First-principles data

clean α-Al2O3(0001) slab, Cl atom (in Cl3Sn; bonded to Sn, and to Al of the surface; one of 3 alike) of reacted SnCl4 (split into Cl3Sn (on Al and O) and Cl (on Al)), surface coverage 0.73 nm⁻²; PBEsol ΔSCF on r2SCAN+rVV10 geometries (remark: its lab check passed, but had no case like this; other products may be lower; less sure, as electrons probably drifted into a level that the hole pulls down); Cl 2p3/2 BE (vs. E_vac of the adsorbate-free surface, one-point calibration to experiment): 205.65 eV
Ru(0001)-(2×2) with 0.25 ML of O in hcp sites, Cl atom (bonded to 3 Ru of the surface) of reacted SiH2Cl2 (split into ClHSi (on O and Ru), H (on Ru) and Cl (on Ru)), surface coverage 0.99 nm⁻²; PBEsol ΔSCF on r2SCAN+rVV10 geometries (remark: its lab check passed, but had no case like this; other products may be lower); Cl 2p3/2 XPS peak position on a Fermi-referenced binding-energy scale calibrated with one measured line: 198.68 eV